Simulation summary

* 4H-SiC in P63mc, No. 186, F_i–Mg_Si, 4H polytype, charge +1, spin 1, on the quasi-cubic site of Si, about Cs symmetry, nucleus: Si with 4 C at 1.85 to 1.89 Å, 1.85 Å from the atom with the most spin, mean of 2 alike, the lower in isotropic coupling's size of 2 such: HSE06 (remark: the isotropic part lacks core polarization) ²⁹Si HFC A_xx (principal value of smallest magnitude) 13.6 MHz, intermediate-magnitude principal value of the ²⁹Si hyperfine tensor 14.1 MHz, largest-magnitude principal component of A(²⁹Si) 14.2 MHz
* bare monoclinic HfO2(-111), I atom (bonded to Hf) of intact adsorbed HfI4, coverage 0.76 per nm²: PBEsol ΔSCF on r²SCAN+rVV10 geometries (remark: its lab check passed, but had no case like this) BE(I 3d5/2) relative to E_vac of the surface prior to adsorption (single-line experimental calibration) 624.18 eV
* reaction Al(N(CH3)2)* → Al* + N(CH3)2* on Al/Rh-terminated RhAl(110) precovered with 15.8 Al per nm², cell cross-section 1.01 nm^2: harmonic transition-state theory on r²SCAN+rVV10//rev-vdW-DF2 (remark: the same calculation in rev-vdW-DF2 missed its lab check on clean surfaces' barriers; the surface itself rearranges) log10 of the rate constant of the forward reaction in s⁻¹ at 200 °C 6.8, log10 of the rate constant of the forward reaction in s⁻¹ at 300 °C 8.0, log10 of the rate constant of the forward reaction in s⁻¹ at 400 °C 8.8, base-10 logarithm of the per-site reverse rate constant in s⁻¹ at 300 °C and unit coverages 12.5
* amorphous In2O3, O atom (bonded to 4 In; 3.20 Å from the defect) at interstitial H (charge -1; as a hydroxyl; nearest metals In at 2.5 Å, In at 2.6 Å, In at 2.8 Å, In at 2.8 Å and In at 3.0 Å): LAK on r²SCAN geometries (remark: such values missed their lab check; a learned potential made the glass; it may ionize in a larger cell; metals trap two of the electrons, and in HSE06 such forms are almost never as stable as charge +1; includes a lasting rearrangement of the glass) ¹⁷O C_Q -2.16 MHz
* amorphous In-Zn mixed oxide with a molar In-to-Zn ratio of 1:5, Zn atom (bonded to 4 O at 1.93 to 1.99 Å), quenched structure 3, no defects: HSE06 on r²SCAN geometries (remark: such values missed their lab check; a learned potential made the glass) ⁶⁷Zn NQCC (C_Q) -14.1 MHz
* the gas-phase ion-pair formation e⁻ + LaCl2(NMe2) → LaCl2⁻ + NMe2⁺ (rearranged) + e⁻: CCSD(T)//ωB97X-D3(BJ) (remark: not checked against measurements) 0 K thermochemical limit for the reaction 8.09 eV
* Pt(111)/monoclinic HfO2(010)/Pt(111) stack, added F atom (bonded to 2 Hf at 2.11 to 2.35 Å with an angle of 144°; 2.4 Å into the monoclinic HfO2(010) from the electrode's outer plane) at F on O's site (2.4 Å into the monoclinic HfO2(010) from the electrode's outer plane) in a stack: PBEsol ΔSCF on r²SCAN geometries (remark: atoms' shifts narrowly missed their lab check; one small model of the interface; the oxide's binding energies are probably too high) F 1s core-electron binding energy (CEBE) from the Fermi level, with one-line calibration to experiment 684.07 eV
* amorphous mixed oxide of indium, gallium and zinc in the atomic proportions 2:1:3, O atom (bonded to 3 In and 1 Zn; 3.16 Å from the defect) at interstitial H (charge +1; as a hydroxyl; nearest metals Zn at 2.4 Å, Zn at 2.4 Å, In at 2.5 Å, In at 2.6 Å and In at 2.7 Å): r²SCAN (remark: such values missed their lab check; a learned potential made the glass) ¹⁷O C_Q 2.52 MHz, EFG asymmetry parameter η 0.50
* rutile GeO2, Ni_Ge defect, charge -1, spin 1/2, about D2h symmetry, nucleus: Ge with 6 O at 1.87 to 1.94 Å, 3.4 Å from the atom with the most spin, mean of 4 alike: PBEsol on HSE06 geometries ⁷³Ge quadrupolar coupling constant 13.4 MHz, Voronoi spin population of the atom 0.001 electrons
* Al2Ti in Cmmm, No. 65, V_Al–N_i, vacancy on the 2d Al site, in a hole beside the vacant site, with the a axis shorter than b: PBEsol + defect scattering theory (remark: not checked against measurements) average residual resistivity per at.% over crystal directions, dilute limit 18.6 μΩ cm per at.%
* amorphous Ga-Zn mixed oxide with a molar Ga-to-Zn ratio of 2:1, Ga atom (bonded to 4 O; 2.67 Å from the defect) at interstitial H (charge -1; as a hydroxyl; nearest metals Zn at 2.2 Å, Zn at 2.5 Å, Ga at 2.5 Å, Ga at 2.7 Å and Ga at 2.7 Å): LAK on r²SCAN geometries (remark: such values missed their lab check; a learned potential made the glass; the structure isn't a minimum in HSE06; metals trap two of the electrons; includes a lasting rearrangement of the glass) ⁷¹Ga C_Q 20.2 MHz
* gas-phase ligand-exchange reaction WH(O)F3 + AlH3 → WH2(O)F2 + AlH2F: ωB97M-V//ωB97X-D3(BJ) (ωB97X-V for some structures) κ_Eckart (highest TS, 100 °C) 1, κ_Eckart (highest TS, 200 °C) 1, κ_Eckart (highest TS, 300 °C) 1, κ_Eckart (highest TS, 400 °C) 1
* In-Y co-doped h-BN-like AlN (16.7% In, 16.7% Y of cation sites), constrained to be planar, zero pressure, one Al32In8Y8N48 SQS: r²SCAN+rVV10 (remark: not checked against measurements) ΔE relative to wurtzite 259.2 meV per formula unit
* amorphous Si3N4 functionalized with NH2 (4.3/nm²) and NH (4.3/nm²), etch step (*N)3Si(NH2) + HF(g) → (*N)2SiF(NH2) + *NH (HF breaking the Si-N back bond, with a neighbouring group of the surface as the proton's relay), reaction site: Si, initial bonds to N: 1.72, 1.75, 1.77 and 1.77 Å, bond broken: 1.77 Å, cell area: 1.16 nm²: r²SCAN+rVV10 (remark: not checked against measurements; one patch of a glass that a learned potential made; one site of one small amorphous model; the surface is metastable, as it has a lower form) E_ads = E(surface + reactant) − E(surface) − E(reactant) -1.01 eV, energy change on forming the product from the separated reactants at the most favourable site identified -1.29 eV
* gas-phase dissociation Mg(OH)(Me-amd)⁺ → Mg(OH) + Me-amd⁺ (rearranged), Me-amd: N,N'-dimethylacetamidinato: ωB97M-V//ωB97X-D3(BJ) (remark: not checked against measurements) 0 K dissociation energy 4.97 eV
* wurtzite GaN, Si_Ga–Ca_Ga, most stable geometry for each charge state: HSEsol (remark: not checked against measurements) algebraically smallest eigenvalue of P_ij, the elastic dipole tensor, in the +1 charge state with E_F at the valence-band edge (positive if the crystal expands) 2.1 eV, elastic dipole tensor, middle principal component, q = +1, E_F at VBM, positive if the defect expands the lattice 7.9 eV, P_1 in the +1 charge state for E_F = E_v (elastic dipole principal values ordered P_1 ≥ P_2 ≥ P_3, positive for dilatation of the crystal) 12.1 eV